| Crystal | System | Method | Remark | Principal ¹⁹³Ir hyperfine coupling constant (smallest in magnitude) [MHz] | Intermediate-magnitude principal component of the Ir-193 HFC tensor [MHz] | Principal ¹⁹³Ir hyperfine coupling constant (largest in magnitude) [MHz] |
|---|---|---|---|---|---|---|
| monoclinic hafnium oxide | Ir interstitial, charge +2, spin 1/2, about Ci symmetry, nucleus: Ir with 4 O at 2.01 to 2.03 Å and 2 Hf at 2.58 Å, part of the defect and with the most spin | HSE06 | transition-metal guests' couplings missed their lab check; much of the isotropic part may be the PAW potential's error; the PAW potential made test molecules' isotropic parts too large; the orbital term is left out, and may be large; the isotropic part lacks core polarization; in a test radical the isotropic part was over 25% off the all-electron value | 283 | 300 | 332 |
| 4H-silicon carbide | Ir-for-Si substitution, 4H polytype, charge -1, spin 1, on the hexagonal site of Si, about Cs symmetry, nucleus: Ir with 4 C at 2.01 to 2.08 Å, part of the defect and with the most spin | HSE06 | transition-metal guests' couplings missed their lab check; the ground state is unsure; much of the isotropic part may be the PAW potential's error; the PAW potential made test molecules' isotropic parts too large; the orbital term is left out, and may be large; the isotropic part lacks core polarization; in a test radical the isotropic part was over 25% off the all-electron value | -10.3 | -22.4 | -56.0 |